crystal  symmetry  system  theory  remark  calculated VBM–CBM gap [eV]
TlY2CsS4  No. 187  in the CsY2TlSe4 lattice  r2SCAN  -  2.33
Cd2Mg2TeSe3  No. 8  -  revM06  -  3.64
HT-CuCN  R3m  on the lattice of AgCN  HSE06+D3  doubtful: it relaxed to a cell whose proportions differ from the given one's by over 8%  4.51
Bi2ThLi2  No. 164  under 1 GPa  TM  -  0.36
AlCuSeS  No. 81  -  r2SCAN  -  1.94
TiTa5Ge3  R3  -  HISS  -  0.00
Ru9Ni  P-6m2  -3.6% biaxial strain in the (0001) plane  vdW-DF3-opt1  -  0.00
AlZn7Eu2  No. 115  uniaxial strain ∥ [110]: +1%  HSE06  -  0.00
AlNa2H5  No. 123  (110) biaxial strain, ε∥ = +3.6%, ε⊥ = 0  DD-PBE0  -  4.28
SnCsPBr6  No. 149  -  PBEsol  -  2.12
stannite SnZnCu2S4  -  uniaxial strain ∥ [110]: +2.25%  PBEsol  -  0.00
Cd4MgSTe4  No. 119  in the MgHg4STe4 lattice  vdW-DF-C09  -  0.93
CuAg4Cl5  No. 160  (0001) biaxial strain, ε = +2.4%  HSE06  -  2.11
MnPt2Co3  C2/m  -  PBEsol  -  0.00
NbF5  No. 85  under 6 GPa  rev-vdW-DF2  -  4.72
FeY2C  No. 71  -  SOGGA  -  0.00